Calculated properties

Task: estimate the r2SCAN+rVV10 result for the reaction Be (adatom) + Ga (top layer) → Be (top layer) + Ga (adatom) (incorporation of an adatom) on bare GaP (110) surface (1.25 nm² supercell) (remark: charges from the smooth valence density).
Answer: Bader charge of the Be atom (as an adatom) 1.43 e and Bader charge of the Be atom (in the top layer) 1.58 e

Task: estimate the r2SCAN+rVV10 result for Be_{Mo} in 2H-MoTe₂ [P6₃/mmc].
Answer: net atomic charge of Be from Bader analysis, defect charge state -2 1.42 e